Computed values

Crystal & System & Method & Shortest Hf-O distance (center to ligand) [Å] & Longest Hf-O distance (center to ligand) [Å] & Smallest O-Hf-O angle [degrees] & Largest O-Hf-O angle [degrees] \\
\hline
gaseous Hf(OH)4⁺ & doublet, cation of: tetrahydroxohafnium & ωB97X-D3(BJ) & 1.885 & 2.037 & 67 & 119 \\